Computed values

crystal & space group & functional & result \\
\hline
SrPt3O4 & Pm-3n & r2SCAN & reflectivity at 450 nm 30 %; reflectivity at 550 nm 33 %; reflectivity at 633 nm 42 %; reflectivity at 650 nm 42 % \\
Sc5Ni4Zn & #123 & r2SCAN & mean Bader basin volume V_Bader of Sc 11.1 Å^3; mean Bader basin volume V_Bader of Ni 20.8 Å^3; mean Bader basin volume V_Bader of Zn 22.9 Å^3 \\